When the trigonal PtAg2 (10-11) surface (No. 164) (4.6 Å slab) is calculated with MGGAC, the electron work function is 4.9 eV.
We ran PBEsol on the tetragonal TaGa2Al (100) surface (No. 139) (7.6 Å slab) and found that its electron work function is 4.4 eV.
When the tetragonal Ca2Sn2AsP (110) surface (No. 99) (11.8 Å slab) is calculated with WC, the electron work function is 3.8 eV.
When the tetragonal Y5InAl4 (110) surface (No. 123) (10.1 Å slab) is calculated with SOGGA, the electron work function is 3.3 eV.
We ran BEEF-vdW on the tetragonal Au2Ag (001) surface (No. 139) (12.3 Å slab) and found that its electron work function is 5.2 eV.
We ran HSE06 on the ζ′-Au5Sn (10-10) surface (8.8 Å slab) and found that its electron work function is 4.8 eV.
We ran LDA on the hexagonal Mo4GaGeC2 (11-20) surface (No. 187) (7.7 Å slab) and found that its electron work function is 4.6 eV.
We ran LDA on the hexagonal TiTaAl (10-10) surface (No. 194) (11.8 Å slab) and found that its electron work function is 3.7 eV.